Computed values

- Rh$_9$Y$_2$Ba (space group No. 166): r2SCAN formation energy from the elements -0.4 eV per atom
- Zn$_3$PdRh$_2$ (space group No. 65): r2SCAN Rh 4d contribution to N(E$_F$) in states per eV per Rh atom 0.71, Pd 4d contribution to N(E$_F$) in states per eV per Pd atom 0.23, Zn 3d contribution to N(E$_F$) in states per eV per Zn atom 0.015
- InY$_2$LaC (space group No. 123): r2SCAN ρλ figure of merit along the worst transport axis 164 ×10⁻¹⁶ Ω m²
- PdCuCs$_2$Cl$_6$ (space group No. 139): HSE06 calculated E$_{gap}$ 0.0 eV